LDA on r2SCAN+rVV10 geometries gives a substrate-free ZrO$_2$ film with a thickness of 8 cation layers, cut parallel to the (011) plane of the polar Pca21 crystal (polar axis ∥ c, 1×2 cell (76 Å²), F⁻ added on the (+) face and O→F substitution on the (−) face, 3 each per cell) (remark: not checked against measurements; it may have no barrier to the lower form; only metastable) a vacuum-level shift on going from the negatively to the positively polarised face of 0.37 eV.

PBEsol on r2SCAN+rVV10 geometries predicts that a free-standing (011) film of 8 cation layers cut from polar orthorhombic (Pca21) HfO2 (polar axis c, with 1 × (F⁻ added on the positive face and H⁺ added on the negative face) per 37 Å² cell) (remark: not checked against measurements; sensitive to the arrangement of H) has a vacuum-level shift on going from the negatively to the positively polarised face of 2.39 eV.

PBEsol on r2SCAN+rVV10 geometries gives a substrate-free Hf$_{0.5}$Zr$_{0.5}$O$_2$ film with a thickness of 4 cation layers, cut parallel to the (011) plane of the polar Pca21 crystal (polar c axis, layer-by-layer Hf/Zr ordering, no adsorbates) (remark: not checked against measurements; it may have no barrier to the lower form; only metastable) a vacuum-level shift on going from the negatively to the positively polarised face of -0.45 eV.